Q: What does ωB97M-V/SMD//B3LYP-D4 give for the aqueous oxidation of the Ge-Si bond of Ge(OSiH3)(SiH3)2-SiH3 (a cluster model of SiGe under its native oxide) by H2O2 (3 further explicit waters, etchant at 1 mol/L, multistep oxidation) (remark: this method missed its lab check; ωB97M-V's barriers for Ge and SiGe are far above those from measured etch rates)?
A: The Gibbs free energy barrier at 25 °C (largest rise from the reactants or any preceding minimum) is 100.6 kJ/mol, the log10 of the Eyring rate constant per bond (s⁻¹) at 25 °C and 1 M etchant is -4.8 and the log_10 of the per-bond second-order Eyring rate constant (M⁻¹ s⁻¹) at 25 °C in the dilute limit is -4.8.

Q: What does transition-state theory on HSE06-D3(BJ)//r2SCAN+rVV10 with a CCSD(T) cluster correction give for the etch step (*O)GeF3 + H2O(g) → *OH + GeF3(OH)(g) (H2O breaking the last Ge-O back bond; once the site has reacted with 2 HF; Ge in place of the reacting Si atom; the site also has a dative bond to *OH) on SiO2(101) surface in the α-cristobalite phase with a silanol number of 4.9 OH/nm² (single silanols) (A_cell = 1.63 nm²) (remark: r2SCAN+rVV10 missed its lab check on barriers; the products lie above the transition state)?
A: The log10 of the forward rate per vacant site (s⁻¹) from the gas at a reactant partial pressure of 1 Torr and 25 °C is -6.1, the log10 of the forward rate per vacant site (s⁻¹) from the gas at a reactant partial pressure of 1 Torr and 250 °C is -3.0, the log10 of the forward rate per vacant site (s⁻¹) from the gas at a reactant partial pressure of 1 Torr and 600 °C is -1.2, the log10 of the elementary-step rate constant in s⁻¹ from the adsorbed state at T = 25 °C is -5.3, the log10 of the elementary-step rate constant in s⁻¹ from the adsorbed state at T = 250 °C is 2.6 and the log10 of the elementary-step rate constant in s⁻¹ from the adsorbed state at T = 600 °C is 6.8.

Task: estimate the DD-PBE0 result for a substitutional chlorine impurity (Cl_O) in amorphous InGaZnO4 prepared by melt quenching at 3 K/ps (mean across sites) (remark: a learned potential made the glass; not checked against measurements).
Answer: reaction energy for filling the oxygen vacancy with ½Cl2 (charge state 0 → +1, Fermi level at the CBM, negative if favorable) -1.31 eV and reaction energy for filling the oxygen vacancy with ½Cl2 (charge state +2 → +1, Fermi level at the CBM, negative if favorable) -2.17 eV

Task: estimate the PBEsol on HSE06 geometries result for Re_Si in Si (elemental silicon) (charge 0, spin 1/2, about D2d symmetry, nucleus: Si with 4 Si at 2.35 to 2.36 Å, 4.51 Å from the atom with the most spin, mean of 8 alike) (remark: another electronic state than HSE06's; not a gapped ground state in this method; the isotropic part lacks core polarization).
Answer: Fermi-contact hyperfine coupling a for silicon-29 0.11 MHz and anisotropic part b of the silicon-29 hyperfine interaction (where A∥ = a + 2b) 0.08 MHz